DFT results

formula, case, method, remark, result
amorphous InGaO_x (In/Ga = 1/5), "O atom (bonded to 3 Ga at 1.84 to 1.88 Å) (the lower in coupling of 2 such), defect-free quenched configuration #6", r2SCAN with semicore states, such values missed their lab check; a learned potential made the glass, ¹⁷O quadrupolar coupling constant C_Q 5.46 MHz
amorphous In-Ga-Zn oxide (In:Ga:Zn = 2:3:1), "O atom (bonded to 1 In, 1 Ga and 1 Zn; 2.90 Å from the defect) at interstitial H (charge +1; as a hydroxyl; nearest metals Ga at 2.5 Å, Zn at 2.6 Å, Zn at 2.8 Å, In at 2.9 Å and In at 2.9 Å)", LAK on r2SCAN geometries, such values missed their lab check; a learned potential made the glass, ¹⁷O quadrupolar coupling constant C_Q 3.77 MHz
amorphous GaZnO_x (Ga/Zn = 1/1), "O atom (bonded to 1 Ga and 2 Zn; 3.14 Å from the defect) at an O vacancy with one H 4.0 Å away (charge -1; as H on metal; the missing O was bonded to 2 Ga and 2 Zn; the metals nearest to the vacant site are Ga at 1.3 Å, Zn at 1.8 Å, Zn at 2.1 Å, Zn at 3.2 Å and Zn at 3.4 Å)", r²SCAN, such values missed their lab check; a learned potential made the glass; metals trap two of the electrons, ¹⁷O quadrupolar coupling constant C_Q 4.87 MHz; EFG asymmetry parameter η 0.59
amorphous In-Ga-Zn oxide (In:Ga:Zn = 3:2:1), "O atom (bonded to 4 In at 2.12 to 2.50 Å), defect-free, quenched sample 6", r2SCAN with semicore states, such values missed their lab check; a learned potential made the glass, ¹⁷O quadrupolar coupling constant C_Q 3.91 MHz
amorphous InGaZnO4 (cooled at 3 K/ps), "O atom (bonded to 1 In, 2 Ga and 1 Zn; 3.14 Å from the defect) at an O vacancy (charge +2; the missing O was bonded to 1 In and 1 Ga; nearest metals In at 2.3 Å, Zn at 2.9 Å, Ga at 3.1 Å, In at 3.2 Å and In at 3.3 Å)", HSE06 on r2SCAN geometries, such values missed their lab check; a learned potential made the glass; includes a lasting rearrangement of the glass, ¹⁷O quadrupolar coupling constant C_Q 3.08 MHz
amorphous GaZnO_x (Ga/Zn = 2/1), "O atom (bonded to 3 Ga; 3.54 Å from the defect) at interstitial H (charge -1; as a hydroxyl; nearest metals Zn at 2.3 Å, Ga at 2.4 Å, Ga at 2.5 Å, Zn at 2.6 Å and Ga at 3.3 Å)", r²SCAN, such values missed their lab check; a learned potential made the glass; it may ionize in a larger cell; metals trap two of the electrons, ¹⁷O quadrupolar coupling constant C_Q 5.62 MHz; EFG asymmetry parameter η 0.37
amorphous In-Ga-Zn oxide (In:Ga:Zn = 1:4:1), "O atom (bonded to 2 In and 1 Ga; 3.76 Å from the defect) at interstitial H (charge -1; as H on metal; nearest metals In at 1.8 Å, In at 3.0 Å, Ga at 3.1 Å, Ga at 3.2 Å and Ga at 3.2 Å)", HSE06 on r2SCAN geometries, such values missed their lab check; a learned potential made the glass; usually not the lowest form at this charge; includes a lasting rearrangement of the glass, ¹⁷O quadrupolar coupling constant C_Q 4.65 MHz
amorphous InGaO_x (In/Ga = 2/1), "O atom (bonded to 3 In and 1 Ga; 2.63 Å from the defect) at interstitial H (charge -1; as H on metal; nearest metals Ga at 1.7 Å, In at 2.2 Å, In at 2.8 Å, Ga at 2.9 Å and Ga at 3.1 Å)", r²SCAN, such values missed their lab check; a learned potential made the glass; the structure isn't a minimum in HSE06; usually not the lowest form at this charge, ¹⁷O quadrupolar coupling constant C_Q 2.94 MHz; EFG asymmetry parameter η 0.14
amorphous In-Ga oxide (In:Ga = 1:2), "O atom (bonded to 1 In and 1 Ga; 2.88 Å from the defect) at interstitial H (charge -1; as H on metal; nearest metals Ga at 1.6 Å, In at 1.9 Å, Ga at 2.9 Å, Ga at 3.3 Å and In at 3.6 Å)", HSE06 on r2SCAN geometries, such values missed their lab check; a learned potential made the glass; usually not the lowest form at this charge, ¹⁷O quadrupolar coupling constant C_Q -5.97 MHz
amorphous Ga-Zn oxide (Ga:Zn = 1:2), "O atom (bonded to 1 Ga and 2 Zn; 3.41 Å from the defect) at an O vacancy (charge +2; the missing O was bonded to 1 Ga and 3 Zn; nearest metals Ga at 2.1 Å, Zn at 2.3 Å, Zn at 2.4 Å, Zn at 2.5 Å and Zn at 3.2 Å)", HSE06 on r2SCAN geometries, such values missed their lab check; a learned potential made the glass, ¹⁷O quadrupolar coupling constant C_Q 4.84 MHz
amorphous InZnO_x (In/Zn = 2/1), "O atom (bonded to 3 In and 1 Zn; 3.63 Å from the defect) at an O vacancy (charge 0; the missing O was bonded to 3 In and 1 Zn; nearest metals In at 1.7 Å, In at 2.2 Å, Zn at 2.3 Å, In at 2.7 Å and Zn at 3.4 Å)", HSE06 on r2SCAN geometries, such values missed their lab check; a learned potential made the glass; it may ionize in a larger cell, ¹⁷O quadrupolar coupling constant C_Q 3.90 MHz
amorphous In-Ga oxide (In:Ga = 1:1), "O atom (bonded to 2 In and 1 Ga; 3.01 Å from the defect) at an O vacancy holding two H (charge +2; as one H on metal and a hydroxyl; the missing O was bonded to 2 In and 2 Ga; nearest metals Ga at 2.0 Å, In at 2.3 Å, Ga at 2.3 Å, In at 3.0 Å and In at 3.3 Å)", HSE06 on r2SCAN geometries, such values missed their lab check; a learned potential made the glass, ¹⁷O quadrupolar coupling constant C_Q 5.11 MHz
amorphous InGaZnO_x (In/Ga/Zn molar ratio 2/1/3), "O atom (bonded to 1 In, 2 Ga and 1 Zn; 3.34 Å from the defect) at interstitial H (charge -1; as H on metal; nearest metals Zn at 1.7 Å, In at 1.9 Å, Zn at 2.9 Å, Zn at 3.4 Å and Ga at 3.5 Å)", r²SCAN, such values missed their lab check; a learned potential made the glass; usually not the lowest form at this charge; includes a lasting rearrangement of the glass, ¹⁷O quadrupolar coupling constant C_Q 2.59 MHz; EFG asymmetry parameter η 0.81
amorphous In-Zn oxide (In:Zn = 1:2), "O atom (bonded to 2 In and 3 Zn; 2.90 Å from the defect) at an O vacancy (charge 0; the missing O was bonded to 1 In and 3 Zn; nearest metals Zn at 1.5 Å, Zn at 1.7 Å, Zn at 1.8 Å, In at 2.8 Å and In at 2.9 Å)", r²SCAN, such values missed their lab check; a learned potential made the glass, ¹⁷O quadrupolar coupling constant C_Q 1.72 MHz; EFG asymmetry parameter η 0.65
amorphous InGaO_x (In/Ga = 3/1), "O atom (bonded to 3 In and 1 Ga; 3.93 Å from the defect) at an O vacancy holding two H (charge 0; as two H on metals; the missing O was bonded to 3 In and 1 Ga; nearest metals In at 2.1 Å, Ga at 2.2 Å, In at 2.3 Å, In at 2.4 Å and In at 3.3 Å)", LAK on r2SCAN geometries, such values missed their lab check; a learned potential made the glass, ¹⁷O quadrupolar coupling constant C_Q -3.29 MHz